Computed values

[PBEsol ΔSCF on r2SCAN+rVV10 geometries] bare W(110), surface W atom (bonded to 10 W, and to C of the adsorbate; 0.1 Å above the adsorbate-free surface's top heavy atom; one of 3 alike) beside reacted AlMe2(OiPr) (split into C4H10AlO (on W) and CH3 (on W)), coverage 0.88 per nm² (remark: its lab check passed, but had no case like this; other products may be lower): core-level W 4f7/2 binding energy (from the Fermi level, calibrated to one measured line) = 31.27 eV, core-level W 4f7/2 binding-energy shift (relative to the substrate's own line) = -0.13 eV